Simulation summary

Ga6In2As5Sb3 (P3m1), antimony-site selenium (next to 1 Ga and 3 In), 1 of 9 replaced | r2SCAN | substitution energy -0.81 eV
CuZrGe (I4/mmm) | r2SCAN | lattice parameter a 3.804 Å | c lattice constant 13.54 Å